1. FrBa₂F₅ [I4/mmm]: DFT-PBEsol CBM effective mass 0.44 m_0
2. Cu₂HgBr₂I₂ [P1]: WC bulk modulus K 20 GPa
3. SrCaMg₄In₂Sn₂ [Amm2]: DFT-PBEsol (remark: without LO-TO splitting) highest-frequency Γ mode without LO–TO splitting 256 cm-1
4. 2H-YCuO₂, under uniaxial strain of +1.6% in the [0001] direction: DFT-r2SCAN (remark: without LO-TO splitting) highest-frequency Γ mode without LO–TO splitting 712 cm-1